Calculated properties

When a vacancy of Zr in ZrSiO4 (I41/amd) (net spin 0 μB at charge 0 and 1 μB at charge -1, in a metastable form at charge -1) is calculated with HSE06 + one-dimensional multiphonon theory (remark: a lower electronic state was found; one charge is never the lowest (negative U); the carrier changes its orbital on the way; near or past the s-wave limit, so it only shows fast capture; such values missed their lab check badly, and real capture can be far faster), the direct multiphonon capture cross-section at 300 K (hole capture at charge -1) is 3.1e-13 cm², the direct multiphonon capture cross-section at 150 K (hole capture at charge -1) is 6.6e-13 cm², the direct multiphonon capture cross-section at 450 K (hole capture at charge -1) is 1.9e-13 cm², the direct multiphonon capture coefficient at 300 K (hole capture at charge -1) is 1.9e-06 cm³/s and the activation energy of the capture cross-section near 300 K (hole capture at charge -1) is -0.03 eV.
When substitutional Cr on the Ga site (Cr<sub>Ga</sub>) in zinc-blende GaP (charge -2, spin 5/2, about Td symmetry, nucleus: Ga with 4 P at 2.35 to 2.36 Å, 7.72 Å from the atom with the most spin, mean of 12 alike) is calculated with HSE06 (remark: the isotropic part lacks core polarization), the isotropic ⁶⁹Ga hyperfine coupling a is 2.77 MHz and the axial ⁶⁹Ga hyperfine coupling b (A∥ = a + 2b) is 0.10 MHz.
When Mn occupying Al sites at a symmetric tilt boundary in CsCl-type RuAl (Σ = 5, boundary plane (210), tilt axis [001]) (with 0.84 solute atoms per square nanometre) is calculated with r2SCAN + Landauer transport (remark: this method missed its lab check on pure metals' clean boundaries; what a magnetic solute adds depends strongly on the functional; may not be converged), the specific resistance added to the clean boundary's is 0.070 fΩ m², the specific resistance is 1.88 fΩ m², the mean electron reflection probability is 71.5 % and the Landauer conductance per area is 0.3805 ×10¹⁵ S/m².
We ran r2SCAN+rVV10 on Cl<sub>2</sub> on the bare In<sub>0.5</sub>Ga<sub>0.5</sub>As(110) surface (non-dissociative adsorption, θ = 0.69 nm⁻²) (remark: the alloy is an ordered stand-in; at best metastable, as a reacted form is lower in r2SCAN+rVV10) and found that its net Bader charge on the adsorbate is -0.56 e and its vacuum level shift on adsorption is 0.53 eV.
We ran rev-vdW-DF2//r2SCAN+rVV10 on the etch step (*P)2(*PH)InBr → the surface without it + InBr(g) (InBr leaving; once the site has reacted with 1 HBr) on InP (110) surface, no adsorbates (in-plane supercell area: 1.47 nm2) (remark: not checked against measurements) and found that its reaction energy (to the separated products) is 2.24 eV.
When AbC/BcA-stacked PtSSe over SnS<sub>2</sub> (S, Pt and Se planes from the bottom up) (stacking written from the bottom layer up, anion sites capitalized, lattice mismatch fully accommodated by strain) is calculated with rev-vdW-DF2 with spin-orbit coupling (remark: not checked against measurements), the valence band maximum relative to the vacuum above (at 0.34 of the way from Γ to K) is -5.491 eV, the share of the valence band maximum on layer 1 from the bottom is 13 %, the share of the valence band maximum on layer 2 from the bottom is 87 %, the conduction band minimum relative to the vacuum above (at M) is -4.762 eV, the share of the conduction band minimum on layer 1 from the bottom is 97 % and the share of the conduction band minimum on layer 2 from the bottom is 3 %.
We ran r2SCAN+rVV10 on the reaction N-SiHCl2* + H → N-SiCl2* + H2 (hydrogen abstraction by a radical; following N-H* + SiHCl3 → N-SiHCl2* + HCl; the grafted Si is bonded to one NH of the surface) on (0001)-oriented beta-Si<sub>3</sub>N<sub>4</sub> with surface concentrations of 6.0 NH<sub>2</sub>/nm2 and 6.0 NH/nm2 (computational cell spanning 1.50 nm^2) and found that its zero-point correction to the reaction energy (from the separated reactants to the separated products) is 0.02 eV.
When a C atom (in C2H6N; bonded to 3 H and N; one of 2 alike) of reacted SiMe2(NMe2)2 (split into C4H12NSi (on Ga and O) and C2H6N (on Ga)) on pristine β-Ga<sub>2</sub>O<sub>3</sub>(010) (surface coverage 0.73 nm⁻²) is calculated with HSE06 ΔSCF on r2SCAN+rVV10 geometries (remark: not checked against measurements; the surface is metastable, as it has a lower form; other products may be lower), the core-level C 1s binding-energy shift (relative to C bonded to 3 H and N in gaseous SiMe2(NMe2)2) is 0.24 eV.
We ran harmonic transition-state theory on r2SCAN+rVV10//rev-vdW-DF2 on the reaction Al(CH<sub>3</sub>)<sub>3</sub>* → Al(CH<sub>3</sub>)<sub>2</sub>* + CH<sub>3</sub>* on Al-terminated Al<sub>3</sub>Ta(110) precovered with 8.6 CH<sub>3</sub>O per nm² (periodic surface cell of 1.4 square nanometres) (remark: the same calculation in rev-vdW-DF2 missed its lab check on clean surfaces' barriers; the layer has a lower arrangement that the search missed; the saddle has no imaginary mode on a rigid slab; the surface itself rearranges; the layer rearranges into a higher form than its reference, and a lower one may exist; getting through the layer probably has a higher barrier) and found that its log10 of the reaction probability per collision from the gas (300 °C, if the layer doesn't block it) is -23.9.
When Br2 + AlCl2(AsH2)(H2O) → AsH2Br + AlBrCl2(H2O) (in water) (undissociated solutes at 1 mol L⁻¹ in pure water, no explicit solvent molecules) is calculated with r2SCAN-D4/SMD//B3LYP-D4 (remark: checked against only a few measurements), the Gibbs energy of reaction at 25 °C is -249.0 kJ/mol.
We ran HSE06 on the Ca-vacancy pair (Ca<sub>Al</sub>–V<sub>N</sub>) in wurtzite AlN (spin magnetic moments of 0 and 1 μB in charge states +2 and +1, respectively) (remark: such energies were too low in their lab check) and found that its vertical emission energy if radiative (electron capture at charge +2) is 2.89 eV, its vertical photoionization energy (electron release from charge +1) is 5.22 eV, its vertical emission energy if radiative (hole capture at charge +1) is 0.37 eV and its vertical photoionization energy (hole release from charge +2) is 2.70 eV.
We ran rev-vdW-DF2 on the decomposition of surface-bound CH<sub>3</sub>CH<sub>2</sub>OH to surface-bound CH<sub>3</sub>CH<sub>2</sub>O and H on Mo(110) with 10.7 coadsorbed CO per nm² (periodic surface cell of 1.12 square nanometres) (remark: this method missed its lab check on clean surfaces' barriers; any barrier to entering the layer is left out) and found that its energy of the transition state relative to the gas-phase reactant is -0.02 eV.
When the Ga-vacancy pair (Ga<sub>Zr</sub>–V<sub>O</sub>) in baddeleyite (ZrO<sub>2</sub>) (energetically preferred configuration in each charge state) is calculated with HSE06 (remark: not checked against measurements), the relaxation volume (charge +2, Fermi level at the valence band top) is -1.8 Å³ and the relaxation volume (charge +2, Fermi level at the conduction band bottom) is -3.0 Å³.
We ran GGA-PBEsol on the band of the Si-O stretch of OH bonded to Si (one mode per cell) at the reacting site after the step O-H* + SiPh(OMe)3 → O-SiPh(OMe)2* + MeOH on amorphous SiO2 with 4.1 OH per nm² (1.5 nm² cell) (remark: not checked against measurements; one small patch, and a learned potential made the glass; the product may have lower forms; rough, from few k-points) and found that its infrared intensity (per cell, summed over both in-plane directions) is 150 km/mol.
When gaseous SiMe3I (name: iodotrimethylsilane) is calculated with binary-encounter-Bethe (BEB) theory on G0W0 levels//ωB97X-D3(BJ) (remark: this method missed its lab check), the peak total electron-impact ionization cross section is 18.6 Å².
We ran optB88-vdW//rev-vdW-DF2 on the surface reaction HCOOH_ads → COOH_ads + H_ads on Ru(0001) with 9.8 × 10¹⁴ cm⁻² of preadsorbed O (periodic surface cell of 1.02 square nanometres) (remark: the same calculation in rev-vdW-DF2 missed its lab check on clean surfaces' barriers; the barrier may be too high, as the path starts above the reactants' lowest state; any barrier to entering the layer is left out) and found that its energy of the transition state relative to the gas-phase reactant is 0.18 eV.